| formula | system | theory | remark | mean energy of the second-lowest majority-spin Ti d level in the conduction band (above the valence band edge) [eV] | bottom of the second-lowest majority-spin Ti d level in the conduction band (above the valence band edge) [eV] | top of the second-lowest majority-spin Ti d level in the conduction band (above the valence band edge) [eV] | filling of the second-lowest majority-spin Ti d level in the conduction band [%] | share on Ti of the second-lowest majority-spin Ti d level in the conduction band [%] |
|---|---|---|---|---|---|---|---|---|
| Ti-substituted InGaZnO₄ (R3m, 25% of the Zn sublattice, 3.1×10²¹ cm⁻³) | ordered uncharged dopants in a crystal with separate gallium and zinc layers, r2SCAN-optimized lattice of the undoped material, spin-orbit effects ignored | HSE06 on r2SCAN geometries | not checked against measurements; dopant states pin the Fermi level, so the carrier count is an estimate; the valence band edge is ill-defined | 4.67 | 4.64 | 4.70 | 1 | 85 |
| ZnO (space group P63mc) doped with 2.6×10²¹ cm⁻³ Ti (6.25% of the Zn sublattice) | periodic neutral impurities, r2SCAN lattice of the undoped host, spin-orbit coupling neglected | r2SCAN meta-GGA | not checked against measurements | 4.49 | 4.06 | 5.08 | 0.0 | 62 |